First-principles data

compound  space group  theory  CIELAB lightness L*  a* (CIELAB colour)  CIELAB b*  metric chroma C*ab
La2Rh3CuAl4  P-4m2  r2SCAN meta-GGA  79  -2  -3  4